Computed values

formula  symmetry  case  method  remark  nearest-neighbour C–Ge distance, charge state 0 [angstrom]  off-center displacement of C (charge state 0) [angstrom]  nearest-neighbour C–Ge distance, charge state -2 [angstrom]  off-center displacement of C (charge state -2) [angstrom]
Ge4SeS3  P-1  C on Se's site, an ordered alloy  r2SCAN+rVV10  this charge state isn't settled  1.96  0.37  2.04  0.26